crystal, space group, case, method, remark, result
VNi2Cu3O6, C2/m, "double counting: following, bands: r2scan, kelvin: 600, wavelength: 633", "r2SCAN+DMFT at 600 K with no U on the anions, paramagnetic, at long wavelengths", -, long-wavelength refractive index from DMFT 2.78
ScSbSe2S, Pnma, -, r²SCAN, -, formation energy from the elements -1.15 eV/atom
Al2Sn2O7, Fd-3m, -, HSE, -, computed minimum direct band gap 1.98 eV; bandgap calculated with spin–orbit coupling (SOC) 1.91 eV
NbGe2, Pnma, -, r²SCAN, -, magnetization M 0.00 μ_B/atom
IrCoGd2B4, P2_1/m, -, "r2SCAN+rVV10, harmonic", -, "frequency of the lowest-lying optic mode at the Brillouin-zone centre (r²SCAN, imaginary taken as negative) 104 cm^-1; ω_max(Γ) (r2SCAN, no LO-TO splitting) 926 cm^-1; softest cell-doubling zone-boundary phonon in r2SCAN (imaginary frequencies given as negative) 73 cm^-1; frequency of the leading phonon instability in r²SCAN (negative, 0 if no mode is unstable) 0 cm^-1; maximum phonon frequency (r2SCAN) 929 cm^-1; average phonon frequency ⟨ω⟩ calculated with r2SCAN 363 cm^-1"
Rh2Pb2O7 pyrochlore, -, -, SCAN, -, formation energy from the elements -1.10 eV/atom
NbTi3Fe3KO12, R3, -, r2SCAN+U, -, computed electronic band gap 1.64 eV
V2Ag2Te3, P6_3/mmc, -, r²SCAN, -, "maximum atomic magnetic moment μ_max 2.61 Bohr magnetons; μ0M 0.00 T; lowest energy among non-FM spin configurations, referenced to FM -97 meV per magnetic atom"
Si13As9, P2/m, -, r²SCAN, -, B0 19 GPa
BeZnSi2N4, Pc, -, r²SCAN, -, atomic volume 9.3 A^3/atom
Mo3HgS6, P6_322, -, r2SCAN+rVV10, -, formation energy from the elements -0.82 eV/atom
SnGa2Tc, P-42_1m, -, HSE, -, computed electronic band gap 0.48 eV
SiAsS, P-1, (001)-oriented surface, r2SCAN+rVV10, -, ionization energy 5.51 eV
Rb2CdZn4As4, Cmcm, -, r²SCAN, -, magnetization M 0.00 μ_B/atom
Ag8BrCl, Amm2, -, rev-vdW-DF2, -, magnetization M 0.00 μ_B/atom
VMgLaO5, P2_1/c, -, r2SCAN+U, -, B0 82 GPa
TbCuS2, P21/c, -, r²SCAN, 4f moments left out, magnetization M 0.00 μ_B/atom
IrRuMg2O6, R3, -, r²SCAN, -, formation energy from the elements -1.75 eV/atom
rhenium tetrafluoride, I4/mmm, -, optB86b-vdW, -, "maximum atomic magnetic moment μ_max 1.26 Bohr magnetons; μ0M 0.00 T; lowest energy among non-FM spin configurations, referenced to FM -168 meV per magnetic atom"
Zn3HgSe4, P-43m, "temperature: 300, grain: 50", r2SCAN+rVV10, -, phonon thermal conductivity along the c axis at 300 K from r2SCAN Boltzmann transport calculations 2.88 W/(m·K); fraction of lattice thermal conductivity κL retained in 50 nm grains at 300 K in r2SCAN with van der Waals interactions 66 %
Bi2Au3Lu3Sb2, I2_13, "temperature: 600, bands: hse06, carriers: holes, doping: 19", perturbation theory (r2SCAN), -, high-frequency dielectric constant used as input to AMSET 27.9
Cu4B9Se9, P-1, -, r2SCANh, -, formation energy from the elements -0.23 eV/atom
SnHfO4, Cmmm, "temperature: 300, grain: 20, mass of: Sn, mass: 178.5", "Boltzmann equation in the hybrid HSE06, with Sn's mass set to 178.5", -, "direction-averaged lattice thermal conductivity κ_lat at 300 K from the HSE06 phonon BTE with one element's atomic mass altered 34.85 W/(m·K); maximum directional κ_lat at T = 300 K from the phonon BTE with HSE06 force constants and an artificial mass for one element 48.15 W/(m·K); lattice thermal conductivity along the least conductive direction at 300 K (BTE, HSE06, atomic mass of one element changed) 27.86 W/(m·K); ratio of maximum to minimum directional lattice thermal conductivity at 300 K from the Boltzmann transport equation with HSE06 and a modified atomic mass for one element 1.73; average κL without isotope scattering at 300 K (HSE06 BTE, one element's mass modified) 35.95 W/(m·K); mean relative phonon linewidth at 300 K (BTE, HSE06, one element's mass changed) 1.03 %"
aluminum monoselenide, R3m, -, r2SCAN+rVV10, -, formation energy from the elements -0.82 eV/atom